Formula  Symmetry  Case  Functional  Result  lab value
MgSb4Se7  C2/m  -  r²SCAN+rVV10  density ρ 5.48 g cm⁻³; decomposition energy (negative if stable) 13 meV per atom; crystal binding energy relative to isolated atoms 3.13 eV atom⁻¹  -
TmKBr4  C2/c, monoclinic  -  r²SCAN+rVV10  density ρ 3.52 g cm⁻³; decomposition energy (negative if stable) 52 meV per atom  -
LaCN2Cl  P21/m, monoclinic  -  r²SCAN+rVV10  density ρ 4.50 g cm⁻³; decomposition energy (negative if stable) -65 meV per atom; crystal binding energy relative to isolated atoms 6.10 eV atom⁻¹  -
Na2PdF5  C2/m  -  r²SCAN+rVV10  density ρ 3.56 g cm⁻³; decomposition energy (negative if stable) 15 meV per atom; crystal binding energy relative to isolated atoms 3.68 eV atom⁻¹  -
Pd7MnGe2  I4/mmm, tetragonal  -  r2SCAN meta-GGA  density ρ 9.93 g cm⁻³; decomposition energy (negative if stable) 14 meV per atom; crystal binding energy relative to isolated atoms 4.42 eV atom⁻¹; electronic DOS g(EF) 0.33 per eV per atom  -
Ag3TaSe4  P-43m  -  r2SCAN meta-GGA  density ρ 5.64 g cm⁻³; decomposition energy (negative if stable) -45 meV per atom; crystal binding energy relative to isolated atoms 3.82 eV atom⁻¹  -
ZnMnB4C16N16  P-3m1  -  r²SCAN+rVV10  density ρ 1.67 g cm⁻³; decomposition energy (negative if stable) 554 meV per atom; crystal binding energy relative to isolated atoms 5.87 eV atom⁻¹  -
AuAgTe  C2/m, monoclinic  -  r²SCAN+rVV10  density ρ 9.90 g cm⁻³; decomposition energy (negative if stable) 21 meV per atom; crystal binding energy relative to isolated atoms 3.22 eV atom⁻¹; electronic DOS g(EF) 0.11 per eV per atom  -
Pu2Si3  Cmcm, orthorhombic  -  r2SCAN meta-GGA  density ρ 9.39 g cm⁻³; decomposition energy (negative if stable) -1 meV per atom; crystal binding energy relative to isolated atoms 4.74 eV atom⁻¹; electronic DOS g(EF) 0.48 per eV per atom  Pu2Si3 (pseudo AlB2 type, P6/mmm): density = 8.77 g/cm³ (from X-ray cell)
Mn2CsP2  I4/mmm, tetragonal  -  r2SCAN meta-GGA  density ρ 4.15 g cm⁻³; decomposition energy (negative if stable) -26 meV per atom; crystal binding energy relative to isolated atoms 3.47 eV atom⁻¹; electronic DOS g(EF) 0.76 per eV per atom  -
Al4Fe5Si  C2/m, monoclinic  -  r2SCAN meta-GGA  density ρ 5.80 g cm⁻³; decomposition energy (negative if stable) 65 meV per atom; crystal binding energy relative to isolated atoms 4.43 eV atom⁻¹; electronic DOS g(EF) 0.67 per eV per atom  -
AuTi3N  Pm-3m, cubic  -  r2SCAN meta-GGA  density ρ 8.44 g cm⁻³; decomposition energy (negative if stable) -71 meV per atom; crystal binding energy relative to isolated atoms 5.59 eV atom⁻¹; electronic DOS g(EF) 0.84 per eV per atom  -
CoTiSi  P-62m, hexagonal  -  r2SCAN meta-GGA  density ρ 5.81 g cm⁻³; decomposition energy (negative if stable) 22 meV per atom; crystal binding energy relative to isolated atoms 5.43 eV atom⁻¹; electronic DOS g(EF) 0.39 per eV per atom  -
Zn2CdTe3  Imm2, orthorhombic  -  r²SCAN+rVV10  density ρ 5.75 g cm⁻³; crystal binding energy relative to isolated atoms 2.56 eV atom⁻¹  -
AuKI3  P21/c, monoclinic  -  r²SCAN+rVV10  density ρ 5.43 g cm⁻³; decomposition energy (negative if stable) -11 meV per atom; crystal binding energy relative to isolated atoms 2.55 eV atom⁻¹  -
Mg2SrSb2  P-3m1, trigonal  -  r2SCAN meta-GGA  density ρ 4.15 g cm⁻³; decomposition energy (negative if stable) -119 meV per atom; crystal binding energy relative to isolated atoms 3.00 eV atom⁻¹  density = 4.2 g/cm³ (Al2CaSi2 type, X-ray density)
rock-salt TiB  Fm-3m  no spin  r2SCAN meta-GGA  density ρ 4.20 g cm⁻³; crystal binding energy relative to isolated atoms 5.81 eV atom⁻¹; electronic DOS g(EF) 0.565 per eV per atom  TiB (Pnma): cohesive energy = 279 kcal/mol (298 K); TiB (orthorhombic, Pnma): density = 4.56 g/cm³ (theoretical density)
γ-WO3  -  -  r2SCAN meta-GGA  density ρ 7.18 g cm⁻³; decomposition energy (negative if stable) -48 meV per atom; crystal binding energy relative to isolated atoms 6.44 eV atom⁻¹  density = 7.3 g/cm³, cohesive energy = 2439.8 kJ/mol (enthalpy of atomisation at 298.15 K)
ordered MgTe0.5S0.5  I-42d, tetragonal  -  r²SCAN+rVV10  density ρ 3.16 g cm⁻³; decomposition energy (negative if stable) 55 meV per atom; crystal binding energy relative to isolated atoms 3.61 eV atom⁻¹  -
Ni3RhSi4  Pm  -  r2SCAN meta-GGA  density ρ 6.52 g cm⁻³; decomposition energy (negative if stable) 3 meV per atom; crystal binding energy relative to isolated atoms 5.31 eV atom⁻¹; electronic DOS g(EF) 0.24 per eV per atom  -
LaAg3Sn2  P6/mmm  -  r²SCAN+rVV10  density ρ 8.39 g cm⁻³; decomposition energy (negative if stable) 207 meV per atom; crystal binding energy relative to isolated atoms 3.65 eV atom⁻¹; electronic DOS g(EF) 0.50 per eV per atom  -
CdCN2  I-42d  -  r²SCAN+rVV10  density ρ 3.94 g cm⁻³; decomposition energy (negative if stable) 82 meV per atom; crystal binding energy relative to isolated atoms 4.62 eV atom⁻¹  -
GaLaSe2  Cmcm, orthorhombic  -  r2SCAN meta-GGA  density ρ 5.51 g cm⁻³; decomposition energy (negative if stable) 65 meV per atom; crystal binding energy relative to isolated atoms 4.53 eV atom⁻¹; electronic DOS g(EF) 0.14 per eV per atom  -
Ca4PtZn3  Pmm2  -  r2SCAN meta-GGA  density ρ 4.54 g cm⁻³; decomposition energy (negative if stable) 25 meV per atom; crystal binding energy relative to isolated atoms 2.78 eV atom⁻¹; electronic DOS g(EF) 0.66 per eV per atom  -
BiGaSe  Pnma  -  r²SCAN+rVV10  density ρ 7.16 g cm⁻³; crystal binding energy relative to isolated atoms 3.17 eV atom⁻¹  -
NaGe2N3  Cmc21, orthorhombic  -  r²SCAN+rVV10  density ρ 4.81 g cm⁻³; decomposition energy (negative if stable) -126 meV per atom; crystal binding energy relative to isolated atoms 4.34 eV atom⁻¹  -
VSc3O6  Ia-3, cubic  -  r²SCAN+rVV10  density ρ 4.10 g cm⁻³; decomposition energy (negative if stable) 24 meV per atom; crystal binding energy relative to isolated atoms 7.05 eV atom⁻¹  -
Rh3NiMg4  R-3m, rhombohedral  -  r2SCAN meta-GGA  density ρ 6.66 g cm⁻³; decomposition energy (negative if stable) 9 meV per atom; crystal binding energy relative to isolated atoms 3.87 eV atom⁻¹; electronic DOS g(EF) 0.45 per eV per atom  -
MgAl2Se4  I-4  -  r²SCAN+rVV10  density ρ 3.72 g cm⁻³; decomposition energy (negative if stable) -20 meV per atom; crystal binding energy relative to isolated atoms 4.02 eV atom⁻¹  -
Ti3Cu4Ga4  Immm  -  r2SCAN meta-GGA  density ρ 7.06 g cm⁻³; decomposition energy (negative if stable) 65 meV per atom; crystal binding energy relative to isolated atoms 4.01 eV atom⁻¹; electronic DOS g(EF) 0.35 per eV per atom  -
Ni2YSi2  I4/mmm, tetragonal  -  r2SCAN meta-GGA  density ρ 5.89 g cm⁻³; decomposition energy (negative if stable) -60 meV per atom; crystal binding energy relative to isolated atoms 5.43 eV atom⁻¹; electronic DOS g(EF) 0.60 per eV per atom  -
Ru3ZrC  Pm-3m, cubic  -  r2SCAN meta-GGA  density ρ 9.99 g cm⁻³; decomposition energy (negative if stable) 30 meV per atom; crystal binding energy relative to isolated atoms 6.81 eV atom⁻¹; electronic DOS g(EF) 0.27 per eV per atom  -